DFT results

Task: estimate the HSE06 on r²SCAN geometries result for a Zn atom (bonded to 5 O; 2.93 Å from the defect) at interstitial H (charge +1; as a hydroxyl; nearest metals Ga at 2.5 Å, Ga at 2.6 Å, Ga at 2.7 Å, In at 2.8 Å and Zn at 2.8 Å) in a-InGaZnO4 (cooling rate 270 K/ps) (remark: such values missed their lab check; a learned potential made the glass).
Answer: quadrupole coupling C_Q of ⁶⁷Zn -13.3 MHz